At the PBEsol + Landauer transport level, the body-centred cubic Mo(110) / melt-quenched MoO₃ / body-centred cubic Mo(110) structure with a MoO₃ thickness near 7 Å (energetically most favorable of 3 small supercell samples, bottom-to-top layer order, in-plane alignment with close-packed rows parallel) (remark: the same calculation in r2SCAN missed its lab check on sharp joins of pure metals; a learned potential made the glass; the film has reacted with the leads; its magnetic state is unsure) shows a Sharvin-corrected specific resistance of 5.95 fΩ m², a mean probability of electron backscattering at the interface of 87.7 % and a conductance per area from the Landauer formula of 0.1473 ×10¹⁵ S/m². According to r2SCAN, a Fe-for-In substitution in ZnInGaO₄ (R3m) (ordered structure, charge state +2, 3 unpaired electrons) has a Fe off-site displacement Δr of 0.05 Å. At the r2SCAN + transition-state theory with r2SCAN vibrations level, IrSi (Pnma) (Ir-rich by 0.2 at.%) (remark: this method missed its lab check on diffusion in compounds; the perfect crystal would probably distort at 0 K; a lower path may exist; the crystal distorts easily, so it may depend on the cell; may not be converged with the cell's size) shows an E_a(D_f.u., ∥ a, 300 °C) for net transport of whole formula units, non-tracer of 2.48 eV, a lg(D_∥a/(cm²/s)) for net, non-tracer transport of complete formula units, T = 100 °C of -39.1, a lg(D_∥a/(cm²/s)) for net, non-tracer transport of complete formula units, T = 300 °C of -27.4, a lg(D_∥a/(cm²/s)) for net, non-tracer transport of complete formula units, T = 400 °C of -24.2, a frequency factor D_0 for net diffusion of complete formula units along [100], not tracer diffusion of 2e-06 cm²/s and an activation volume of the non-tracer, net-transport diffusivity of entire formula units in the [100] direction of 0.78 atomic volumes. At the scalar-relativistic MP2 level, the Kr–Au pair (neutral atoms, isolated) (most stable electronic state found, E = 0 for the dissociated atoms) (remark: not checked against measurements) shows an interaction energy at a separation of 1.8 Å of 7.314 eV, an interaction energy at a separation of 2 Å of 3.025 eV, an interaction energy at a separation of 2.2 Å of 1.265 eV, an interaction energy at a separation of 2.4 Å of 0.547 eV, an interaction energy at a separation of 2.6 Å of 0.237 eV and an interaction energy at a separation of 2.8 Å of 0.088 eV. At the rev-vdW-DF2 level, SiHCH₃(ads) on PtSi(011) (b < a < c setting) with outermost Si layer shows a net QTAIM charge on the adsorbate of 0.46 e, a work function change upon adsorption at one adsorbate per 1.58 nm² of -0.27 eV and a largest harmonic frequency of the adsorbed species of 3033 cm⁻¹. According to r2SCAN, a H interstitial defect adjacent to a B-for-Si substitution in hafnon (HfSiO₄) (charge 0, C1 symmetry, atom: the defect's B, with 3 O as neighbours) has an Einstein frequency along the stiffest axis (all other atoms fixed) of 1073 cm⁻¹, an Einstein wavenumber along the intermediate principal axis (all other atoms fixed) of 948 cm⁻¹ and a ν̃_E (softest axis, all other atoms fixed) of 576 cm⁻¹. According to HSE06 on r2SCAN geometries, SiGe (F-43m) with Al on 6.25% of the Ge sites (1.5×10²¹ cm⁻³) (ordered alloy, periodic array of neutral dopants, at the undoped r2SCAN lattice, no spin-orbit coupling) (remark: this method missed its lab check) has a hole optical mass of 0.352 mₑ and an unscreened Drude plasma energy of 2.39 eV. According to HSE06 on r2SCAN+rVV10 geometries, an unsupported (011) nanosheet comprising 8 cationic layers of orthorhombic Pca21-ZrO₂ (polar c axis, bare surfaces, positive and negative faces defined by the polarization before relaxation) (remark: not checked against measurements) has an E_rel of the parent crystal (reference: bulk monoclinic P21/c) of 62.7 meV per cation.